Q: What does LAK on r2SCAN geometries give for an O atom (bonded to 1 Ga and 2 Zn; to 1 In, 1 Ga and 2 Zn without the defect; 2.63 Å from the defect) at an O vacancy (charge 0; the missing O was bonded to 1 Ga and 2 Zn; nearest metals Zn at 1.5 Å, Ga at 1.7 Å, Zn at 1.9 Å, Zn at 3.2 Å and Zn at 3.5 Å) in InGaZnO4 quenched into the amorphous state at 3 K ps⁻¹ (remark: such values missed their lab check; a learned potential made the glass)?
A: The nuclear quadrupole coupling constant C_Q of ¹⁷O is 3.37 MHz.

Task: estimate the HSE06 on r2SCAN geometries result for an O atom (bonded to 1 Ga and 2 Zn; 2.64 Å from the defect) at interstitial H (charge +1; as a hydroxyl; nearest metals Zn at 2.4 Å, Zn at 2.6 Å, Zn at 2.9 Å, In at 2.9 Å and In at 3.4 Å) in amorphous mixed oxide of indium, gallium and zinc in the atomic proportions 1:1:2 (remark: such values missed their lab check; a learned potential made the glass).
Answer: nuclear quadrupole coupling constant C_Q of ¹⁷O 3.63 MHz